Computed values

We ran LAK on r2SCAN geometries on a Zn atom (neighbours O at 1.91, 1.98 and 2.05 Å; nearest metal Zn at 2.81 Å; 2.03 Å from the defect) with the most spin in its sphere at an O vacancy holding one H (charge 0; as H on metal; the missing O was bonded to 5 Zn; nearest metals Zn at 2.0 Å, Zn at 2.2 Å, Zn at 2.2 Å, Zn at 2.4 Å and Zn at 2.4 Å) in Ga-Zn-O in the amorphous phase (Ga:Zn at. ratio 1:5) (remark: not checked against measurements; a learned potential made the glass; it may ionize in a larger cell; the isotropic part lacks core polarization; this form is never the stable one in HSE06) and found that its contact hyperfine coupling to the Zn-67 nucleus is 342 MHz, its ⁶⁷Zn hyperfine coupling Axx (smallest-magnitude principal value) is 329 MHz, its intermediate-magnitude principal component of the zinc-67 hyperfine interaction is 333 MHz and its principal ⁶⁷Zn hyperfine coupling constant of largest magnitude is 363 MHz.
We ran rev-vdW-DF2 on Pt in place of one W atom 4.4 Å below the W(110) surface (remark: this method missed its lab check on pure metals) and found that its E_f(Pt_W) with respect to solid Pt and W is 0.85 eV.
We ran HISS on F interstitial in amorphous In-Ga-Zn-O (In:Ga:Zn = 1:2:1) (at a site where it rests at charge -1 as a fluoride ion, with F bonded to Ga at 2.11 Å, Zn at 2.12 Å, Ga at 2.34 Å, In at 2.49 Å, Fermi level at the conduction band minimum, against ½F2) (remark: a learned potential made the glass; not checked against measurements; one site in one model) and found that its E_form, charge state -1 is -3.59 eV.
We ran HSE06 ΔSCF on r2SCAN geometries on an O atom (neighbours Ga at 1.91 Å (which has 4 O), Zn at 2.02 Å (4 O), Zn at 2.05 Å (4 O), In at 2.15 Å (5 O)) in amorphous 2:2:1 indium-gallium-zinc oxide (defect-free, quenched sample 8) (remark: not checked against measurements; a learned potential made the glass) and found that its oxygen 1s core-level binding energy minus its mean value in the film without defects is 0.83 eV.
We ran ωB97M-V//ωB97X-D3(BJ) on the gas-phase electron-impact dissociative ionization CrF + e⁻ → Cr⁺ + F + 2e⁻ (remark: not checked against measurements) and found that its thermochemical reaction threshold ΔE(0 K) is 11.74 eV.
When an O atom (bonded to 2 In, 1 Ga and 1 Zn; 3.86 Å from the defect) at an O vacancy (charge 0; the missing O was bonded to 3 In; nearest metals In at 1.9 Å, In at 1.9 Å, In at 2.0 Å, Ga at 3.5 Å and In at 3.8 Å) in amorphous In-Ga-Zn oxide (In:Ga:Zn = 3:1:1) is calculated with r²SCAN (remark: such values missed their lab check; a learned potential made the glass), the ¹⁷O quadrupole coupling C_Q (eQV_zz/h) is 2.95 MHz and the ηQ is 0.51.
When the surface reaction cyclo[C(CH2CH3)CH2CH2CH2CH](ads) → cyclo[C(CH2CH3)CH2CH2CHCH](ads) + H(ads) on Rh(211) is calculated with RPBE//rev-vdW-DF2, the activation energy from the adsorbed reactant is 0.36 eV and the Ea,app (from the gas-phase reactant) is -0.10 eV.
We ran detailed balance with unit sticking on RPBE//rev-vdW-DF2 on CH3NC(CH3)NCH2 adsorbed on Ni(111) (remark: the same calculation in rev-vdW-DF2 missed its lab check on binding energies) and found that its log₁₀ of the desorption rate coefficient in s⁻¹ at 200 °C is 8.7, its log₁₀ of the desorption rate coefficient in s⁻¹ at 300 °C is 10.4 and its log₁₀ of the desorption rate coefficient in s⁻¹ at 400 °C is 11.6.
When Y2AlGe3 (space group Pnma, no. 62) (r2SCAN structure, axes b < a < c) is calculated with LAK, the areal ballistic conductance for transport normal to the (111) plane is 0.272 ×10¹⁵ S/m².
We ran PBEsol on HSE06 geometries on C_O in baddeleyite (zirconium(IV) oxide) (charge +3, spin 1/2, on the O site with 3 Zr at a mean 2.09 Å, about C1 symmetry, nucleus: Zr with 6 O at 2.03 to 2.32 Å and 1 C at 2.48 Å, 2.48 Å from the atom with the most spin) (remark: the isotropic part is numerically unsure by about 3 MHz; the isotropic part lacks core polarization) and found that its ⁹¹Zr isotropic hyperfine coupling constant is -38.0 MHz.
We ran rev-vdW-DF2 on the band of the Mo-O stretch of O bonded to Mo and Si (mixed with the Si-O stretch of O bonded to Mo and Si; motion of the slab's own bonds; one mode per cell) at the reacting site after the step O-H* + MoO2Cl2 → O-MoO2Cl* + HCl on fully passivated Si(100)-2×1 with one OH on each dimer atom along one side of the row and one H on each along the other (1.2 nm² cell) (remark: not checked against measurements; the product may have lower forms) and found that its absolute IR intensity A per cell (E-field perpendicular to the surface) is 0.0 km/mol.
We ran r2SCAN on HSE06 geometries on N_O in sapphire (aluminum(III) oxide) (charge 0, spin 1/2, about C2 symmetry, nucleus: O with 4 Al at 1.85 to 1.98 Å, 2.73 Å from the atom with the most spin, mean of 2 alike) and found that its quadrupolar coupling constant χ of oxygen-17 is 2.36 MHz and its integrated spin magnetization in the atom's Voronoi volume is 0.013 electrons.